DFT results

| Compound | Space group | System | Method | Remark | Result |
|---|---|---|---|---|---|
| amorphous InGaZnO4 of low density (5.53 g/cm³) | - | Ga atom (bonded to 4 O; 2.38 Å from the defect) at an O vacancy holding two H (charge +2; as one H on metal and a hydroxyl; the missing O was bonded to 1 Ga and 2 Zn; nearest metals Ga at 2.1 Å, Zn at 2.2 Å, Zn at 2.5 Å, Zn at 3.3 Å and Ga at 3.9 Å) | HSE06 on r2SCAN geometries | such values missed their lab check; a learned potential made the glass; the sign means little, as η is near 1 | quadrupole coupling C_Q of ⁷¹Ga 12.0 MHz |
| model native oxide of W: a-WO3, 4.1 OH nm⁻² | - | reaction Hf(MeCp)2Me(OMe) → Hf(MeCp)2(OMe)* + Me* (Hf(MeCp)2Me(OMe) = methoxo(methyl)bis(methylcyclopentadienyl)hafnium), 1.46 nm² cell | rev-vdW-DF2//r2SCAN+rVV10 | not checked against measurements; one patch of a glass that a learned potential made | reaction energy (from the separated reactants to the adsorbed products) -1.72 eV |
| fcc Rh(111) / 4 atomic planes of CsCl-type NiAl(110) / fcc Rh(111) junction | - | listed from the bottom up, matched at 13:7:13 surface cells, strained by up to 1%, close-packed rows parallel, the two leads twinned | DFT (r2SCAN) | an idealized interface | interlayer spacing (between the NiAl and the upper Rh) 2.13 Å; shortest Al-Rh distance (between the NiAl and the upper Rh) 2.45 Å; shortest Ni-Rh distance (between the NiAl and the upper Rh) 2.53 Å |
| Sc-doped m-ZrO2 (P21/c), 6.25 cat% Sc, with 1.56% compensating O vacancies | - | clamped to the polar phase's (111) plane at -1% biaxial strain, in its own lowest orientation, one quasi-random Zr30Sc2O63 cell | DFT (PBEsol) | not checked against measurements; the monoclinic phase is strongly distorted | energy relative to the polar Pca21 film 16.8 meV per formula unit |
| two-atom system of uncharged Ag and Re in free space | - | lowest electronic state found | scalar-relativistic r2SCAN | - | highest occupied orbital energy (1.5 Å apart) -4.61 eV; highest occupied orbital energy (1.6 Å apart) -4.22 eV; highest occupied orbital energy (1.8 Å apart) -3.77 eV; highest occupied orbital energy (2 Å apart) -4.03 eV; highest occupied orbital energy (2.2 Å apart) -4.11 eV; highest occupied orbital energy (2.4 Å apart) -4.13 eV |
| amorphous In-Ga-Zn oxide (In:Ga:Zn = 4:2:3) | - | Zn atom (bonded to 4 O; 3.13 Å from the defect) at an O vacancy (charge +2; the missing O was bonded to 2 In, 1 Ga and 1 Zn; nearest metals Zn at 2.0 Å, In at 2.2 Å, Ga at 2.3 Å, In at 2.6 Å and Zn at 3.1 Å) | DFT (r2SCAN) | not checked against measurements; a learned potential made the glass; without the cell's charged background, about 0.2 eV higher per unit of positive charge; with the core hole its sign may differ | initial-state Zn 1s binding-energy shift (relative to its element's mean in the defect-free film) -0.01 eV; initial-state Zn 1s binding-energy shift (relative to the same atom without the defect) -0.10 eV |
| the gas-phase dissociation Mo(MeCp)(CO)2(NO)⁺ → Mo(MeCp)(CO)2 + NO⁺ | - | - | ωB97M-V//ωB97X-D3(BJ) | not checked against measurements; far from the other functionals; the double hybrid and the other functionals disagree | dissociation energy at 0 K 5.15 eV |
| Al(GeH3)Cl2⁺ → GeH3⁺ + AlCl2 (gas phase) | - | - | ωB97M-V//ωB97X-D3(BJ) | not checked against measurements | dissociation energy at 0 K 1.43 eV |
| zirconium trialuminide | I4/mmm | disorder due to antisite defects, D023 structure, long-range order parameter 0.00, where 1 is ordered and 0 random | DFT (PBEsol) | the lattice partly rebuilt itself on relaxing; a cell changed shape, which a film might not allow | typical distance from Zr to the nearest Zr 3.05 Å; typical distance from Zr to the nearest Al 2.82 Å; typical distance from Al to the nearest Al 2.71 Å |
| monoclinic As2Se3 | P21/c | Sb on Se's site, on the 4e site with 2 As neighbours at a mean 2.45 Å | r2SCAN+rVV10 | - | distance from the Sb atom to its nearest neighbour, Se (charge +3) 2.69 Å; displacement of the Sb atom from the lattice site (charge +3) 1.86 Å; distance from the Sb atom to its nearest neighbour, As (charge +1) 2.74 Å; displacement of the Sb atom from the lattice site (charge +1) 0.50 Å; distance from the Sb atom to its nearest neighbour, As (charge 0) 2.69 Å; displacement of the Sb atom from the lattice site (charge 0) 0.30 Å |
| Cu_6 on α-cristobalite SiO2(101) with 4.9 F/nm² | - | unreacted with the surface | r2SCAN+rVV10 | this method missed its lab check | energy of the heaped or upright form less the flat-lying form -0.11 eV |
| a free-standing (001) film of 6 cation layers cut from polar orthorhombic (Pca21) ZrO2 | - | polar axis c, 1×2 cell, with 2 × (OH⁻ added on the positive face and H⁺ added on the negative face), doped with 1 Si for Zr per 53 Å² cell, dopants in the outermost cation layer at the polarization's negative face | r2SCAN on r2SCAN+rVV10 geometries | not checked against measurements | solution energy (taking up α-cristobalite and giving off monoclinic ZrO2) -0.637 eV per Si |
| the gas-phase dissociative ionization e⁻ + GeH2Ph → GeH2⁺ (as loosely held pieces) + Ph + 2 e⁻ | - | - | B2GP-PLYP-D3(BJ)//ωB97X-D3(BJ) | not checked against measurements | thermochemical threshold energy at 0 K 11.49 eV |
| hexagonal 2H-WS2 (P63/mmc) with S sites 1% occupied by As (3.7×10²⁰ dopants/cm³) | - | bulk layered crystal, periodic array of neutral dopants, at the undoped r2SCAN+rVV10 lattice, no spin-orbit coupling | LAK on r2SCAN+rVV10 geometries | not checked against measurements | Fermi level below the valence band edge (undoped host with as many holes in rigid bands) 0.277 eV; density of states at the Fermi level (undoped host with as many holes in rigid bands) 2.1e+21 per eV per cm³ |
| one Al atom on free-standing monolayer 1H-MoS2 with O in place of both S atoms of one column | - | where it lands | r2SCAN+rVV10 | the spin state depends on the k-mesh | Hirshfeld moment of Al 0.00 μB; net spin moment 1 μB |
| W (110), bare | - | reaction HfCp(NMe2)3 → C11H22HfN3* + H* (by C-H scission; HfCp(NMe2)3 = (cyclopentadienyl)tris(dimethylamido)hafnium) at a full inhibitor layer of aniline (bound by aniline → C6H6N* + ½ H2; 2.0 per nm²), 1.48 nm² cell | rev-vdW-DF2//r2SCAN+rVV10 | not checked against measurements | transition-state energy (relative to the separated reactants) -0.27 eV; shift of the transition-state energy by the inhibitor (inhibited less uninhibited surface, each at its best site) 2.40 eV; reaction energy (from the separated reactants to the adsorbed products) -0.93 eV |
| Ru (0001), bare | - | reaction [C5HF6O2]* + HfCp(NMe2)3 → NMe2* + [C5HF6O2]Hf(C5H5)(NMe2)2* (HfCp(NMe2)3 = (cyclopentadienyl)tris(dimethylamido)hafnium) at a full inhibitor layer of hexafluoroacetylacetone (enol) (bound by Hhfac → C5HO2F6* + ½ H2; 2.5 per nm²), 1.57 nm² cell, gas at 10 Pa | transition-state theory on rev-vdW-DF2//r2SCAN+rVV10 | not checked against measurements; from a constrained structure, not a true saddle; the final products' energy is unknown; with estimated vibrations | log10 of the net rate per site in s⁻¹, ignoring competing reactions (150 °C) -47.4; log10 of the net rate per site in s⁻¹, ignoring competing reactions (250 °C) -39.7; log10 of the net rate per site in s⁻¹, ignoring competing reactions (350 °C) -34.4 |
| ruthenium monoaluminide | Pm-3m | substitutional Al on the Ru sublattice at an anti-phase boundary on (112), with a shift of 1/2[11-1], after sliding sideways from the ideal structure | DFT (r2SCAN) | not checked against measurements | segregation energy (on the site nearest the fault plane, negative if bound) -0.708 eV |
| self-trapped holes (a peroxide at charge +2) in amorphous In-Ga-Zn oxide (In:Ga:Zn = 2:3:1) | - | on atoms within a few Å of an O site at the top of the valence band, originally bonded to Ga at 1.90 Å, Zn at 1.96 Å, In at 2.09 Å, Fermi level at the conduction band minimum, against the perfect film | hybrid DFT (HSE06) | a learned potential made the glass; not checked against measurements, and a related check on crystals missed; a single hole may be bound too weakly; one site in one model | formation energy (charge +1) 2.08 eV |
| gaseous SiF3(NHtBu) | - | name: (tert-butylamino)trifluorosilane | ωB97M-V//ωB97X-D3(BJ) | not checked against measurements; the ion is at best metastable | anion vertical detachment energy 1.70 eV |
| two-atom system of uncharged Te and I in free space | - | lowest electronic state found, relative to the separate atoms | scalar-relativistic PBE0 | not checked against measurements | interaction energy (1.4 Å apart) 67.68 eV; interaction energy (1.5 Å apart) 46.47 eV; interaction energy (1.6 Å apart) 31.45 eV; interaction energy (1.8 Å apart) 13.18 eV; interaction energy (2 Å apart) 4.171 eV; interaction energy (2.2 Å apart) -0.014 eV |
| gaseous SeMe2 | - | name: dimethylselenium | ωB97X-D3(BJ) | - | Se-C distance (center to ligand) 1.938 Å; C-Se-C angle 97 degrees |
| gas-phase dissociative ionization e⁻ + WCl5(NHMe) → WCl4(NHMe)⁺ + Cl + 2 e⁻ | - | - | B2GP-PLYP-D3(BJ)//ωB97X-D3(BJ) | not checked against measurements | thermochemical threshold energy at 0 K 10.20 eV |
| adsorbate-free CoSi2(111) cut to expose an intact Si-Co-Si sandwich layer | - | Se atom (in HSe; bonded to H, and to Si and Co of the surface) of reacted H2Se (split into HSe (on Co and Si) and H (on Co)), coverage 0.91 per nm² | RPBE ΔSCF on r2SCAN+rVV10 geometries | its lab check passed, but had no case like this; its calibration, in a metal, may not carry over; other products may be lower | core-level Se 3d5/2 binding energy (from the Fermi level, calibrated to one measured line) 54.81 eV |
| CH2CHCH2* dissociation to CH2CCH2* + H* at the (111) surface of iridium | - | - | optB88-vdW//rev-vdW-DF2 | not checked against measurements | reaction energy (each species adsorbed separately) 0.02 eV |
| polar orthorhombic (Pca21) Hf0.5Zr0.5O2 with Ge on 3.12% of the cation sites and uncompensated vacancies on 3.12% of the O sites | - | stress-free, one quasi-random Zr16Hf15GeO62 cell, uniform polarization reversal with the polar and spacer layers swapping roles | DFT (PBEsol) | not checked against measurements; another path to the same state is lower | switching barrier 104.3 meV per formula unit |
| amorphous Al2O3 with 7.2 OH per nm² | - | reaction O-H* + SiMe2(NMe2)2 → O-SiMe2(NMe2)* + HNMe2 (SiMe2(NMe2)2 = bis(dimethylamino)dimethylsilane), 1.11 nm² cell, gas at 10 Pa | transition-state theory on rev-vdW-DF2//r2SCAN+rVV10 | this method missed its lab check on sticking probabilities; a higher saddle may lie on the way; one patch of a glass that a learned potential made; the slab has a lower form | Arrhenius activation energy of the reaction from the adsorbed state (250 °C) 0.70 eV; log10 of the rate constant of the reaction from the adsorbed state in s⁻¹ (250 °C) 4.9; log10 of the reaction probability per collision (250 °C) -5.7 |
| Ir substituting for Al at the Σ5 (310)[001] symmetric tilt grain boundary in CsCl-type IrAl | - | one antisite atom per 0.85 nm² | DFT (PBEsol) | not checked against measurements | segregation energy from a substitutional site in bulk IrAl (negative if bound) (most stable site) -1.59 eV |
| Pt3Ge2 | Cmcm | r2SCAN structure, axes a < c < b | LAK + Boltzmann transport with a constant relaxation time | the same calculation in r2SCAN missed its lab check on Hall coefficients for a constant mean free path; a component's sign depends on the scattering that is assumed | ordinary weak-field Hall coefficient at 295 K (negative if electron-like) (field along a) -0.904 ×10⁻¹⁰ m³/C; ordinary weak-field Hall coefficient at 295 K (negative if electron-like) (field along b) -1.75 ×10⁻¹⁰ m³/C; ordinary weak-field Hall coefficient at 295 K (negative if electron-like) (field along c) -0.228 ×10⁻¹⁰ m³/C; ordinary weak-field Hall coefficient at 295 K (negative if electron-like) (averaged over directions) -0.960 ×10⁻¹⁰ m³/C |
| an isolated pair of neutral Mg and Xe atoms | - | lowest electronic state found, positive if the Xe end is positive | scalar-relativistic r2SCAN | - | dipole moment (3 Å apart) 2.42 D; dipole moment (3.25 Å apart) 1.67 D; dipole moment (3.5 Å apart) 1.10 D; dipole moment (3.75 Å apart) 0.70 D; dipole moment (4 Å apart) 0.43 D |
| TaTe4 | P4/mcc | r2SCAN structure | hybrid DFT (HSE06) | without dispersion, so weakly bound layers or chains may lie too far apart | ballistic conductance per area (across the (001) plane) 0.253 ×10¹⁵ S/m²; ballistic conductance per area (across the (100) plane) 0.118 ×10¹⁵ S/m²; ballistic conductance per area (across the (110) plane) 0.117 ×10¹⁵ S/m²; ballistic conductance per area (across the (101) plane) 0.208 ×10¹⁵ S/m²; ballistic conductance per area (across the (111) plane) 0.183 ×10¹⁵ S/m² |
| amorphous In-Ga-Zn oxide (In:Ga:Zn = 1:3:2) | - | Zn atom (bonded to 5 O; to 6 O without the defect; 3.64 Å from the defect) at interstitial H (charge -1; as a hydroxyl; nearest metals Zn at 2.3 Å, Ga at 2.4 Å, Ga at 2.4 Å, In at 2.8 Å and In at 3.2 Å) | HSE06 on r2SCAN geometries | such values missed their lab check; a learned potential made the glass; metals trap two of the electrons, and in HSE06 such forms are almost never as stable as charge +1; includes a lasting rearrangement of the glass | quadrupole coupling C_Q of ⁶⁷Zn 21.6 MHz |